Computed values

Within DFT (PBEsol), fergusonite yttrium orthoniobate (space group C2/c, No. 15) is found to have a ΔE (vs. I41/a phase) of -6.17 meV/atom.

Within M06-SX, calcium wolframate (CaWO4) (space group I41/amd, No. 141) (remark: doubtful: it includes the strain energy of another functional's geometry) is found to have a ΔE (vs. I41/a phase) of 59.48 meV/atom.

lead tungsten oxide (PbWO4) (space group Cmcm, No. 63) was studied in r²SCAN+rVV10 (remark: doubtful: it includes the strain energy of another functional's geometry), where its ΔE (vs. I41/a phase) equals 37.93 meV/atom.

strontium tungsten oxide (SrWO4) (space group P2/c, No. 13) was studied in r2SCAN meta-GGA (remark: doubtful: it includes the strain energy of another functional's geometry), where its ΔE (vs. I41/a phase) equals 62.32 meV/atom.